Calculated properties

r²SCAN gives WTi3Si4 (space group Pmm2) (uniaxially strained by -0.5% along [001]) an a of 3.014 Å, a b lattice parameter of 8.126 Å, a cell length c of 4.811 Å, a ρ of 6.199 g cm⁻³, an average nearest-neighbour interatomic distance of 2.615 Å and a shortest Si nearest-neighbour distance of 2.592 Å.

GGA-PBEsol predicts that InGa5P3As3 (space group Cm) (-0.75% equibiaxial strain in (001)) has an a of 14.62 Å, a b lattice parameter of 3.935 Å, a cell length c of 9.533 Å, a ρ of 4.917 g cm⁻³, an average nearest-neighbour interatomic distance of 2.394 Å and a shortest P nearest-neighbour distance of 2.340 Å.